First-principles data

According to G0W0@ωB97X-D3(BJ)//ωB97X-D3(BJ), gaseous SnMe(NH2) (name: amido(methyl)tin) (remark: not checked against measurements) has a BE of occupied level 2 (levels counted from the highest, degeneracies grouped) of 9.6 eV, a BE of occupied level 3 (levels counted from the highest, degeneracies grouped) of 11.2 eV, a BE of occupied level 4 (levels counted from the highest, degeneracies grouped) of 13.8 eV, a BE of occupied level 5 (levels counted from the highest, degeneracies grouped) of 15.4 eV, a BE of occupied level 6 (levels counted from the highest, degeneracies grouped) of 16.1 eV and a BE of occupied level 7 (levels counted from the highest, degeneracies grouped) of 21.8 eV.

At the G0W0@ωB97X-D3(BJ)//ωB97X-D3(BJ) level, gaseous Zn(EtCp)2 (name: bis(ethylcyclopentadienyl)zinc) (remark: not checked against measurements) shows a BE of occupied level 2 (levels counted from the highest, degeneracies grouped) of 8.3 eV, a BE of occupied level 3 (levels counted from the highest, degeneracies grouped) of 8.6 eV, a BE of occupied level 4 (levels counted from the highest, degeneracies grouped) of 11.6 eV, a BE of occupied level 5 (levels counted from the highest, degeneracies grouped) of 11.9 eV, a BE of occupied level 6 (levels counted from the highest, degeneracies grouped) of 12.2 eV and a BE of occupied level 7 (levels counted from the highest, degeneracies grouped) of 12.7 eV.

At the G0W0@ωB97X-D3(BJ)//ωB97X-D3(BJ) level, gaseous SbMe2(NCO) (name: (isocyanato)dimethylantimony) (remark: not checked against measurements) shows a BE of occupied level 2 (levels counted from the highest, degeneracies grouped) of 10.4 eV, a BE of occupied level 3 (levels counted from the highest, degeneracies grouped) of 11.4 eV, a BE of occupied level 4 (levels counted from the highest, degeneracies grouped) of 11.7 eV, a BE of occupied level 5 (levels counted from the highest, degeneracies grouped) of 13.9 eV, a BE of occupied level 6 (levels counted from the highest, degeneracies grouped) of 14.4 eV and a BE of occupied level 7 (levels counted from the highest, degeneracies grouped) of 15.0 eV.

According to G0W0@ωB97X-D3(BJ)//ωB97X-D3(BJ), gaseous GaHEt2 (name: diethylhydridogallium) (remark: not checked against measurements) has a BE of occupied level 2 (levels counted from the highest, degeneracies grouped) of 10.0 eV, a BE of occupied level 3 (levels counted from the highest, degeneracies grouped) of 12.4 eV, a BE of occupied level 4 (levels counted from the highest, degeneracies grouped) of 12.8 eV, a BE of occupied level 5 (levels counted from the highest, degeneracies grouped) of 13.5 eV, a BE of occupied level 6 (levels counted from the highest, degeneracies grouped) of 14.5 eV and a BE of occupied level 7 (levels counted from the highest, degeneracies grouped) of 15.1 eV.

According to G0W0@ωB97X-D3(BJ)//ωB97X-D3(BJ), gaseous ZnEt(OEt) (name: ethoxo(ethyl)zinc) (remark: not checked against measurements) has a BE of occupied level 2 (levels counted from the highest, degeneracies grouped) of 9.7 eV, a BE of occupied level 3 (levels counted from the highest, degeneracies grouped) of 10.5 eV, a BE of occupied level 4 (levels counted from the highest, degeneracies grouped) of 12.5 eV, a BE of occupied level 5 (levels counted from the highest, degeneracies grouped) of 12.9 eV, a BE of occupied level 6 (levels counted from the highest, degeneracies grouped) of 13.2 eV and a BE of occupied level 7 (levels counted from the highest, degeneracies grouped) of 13.9 eV.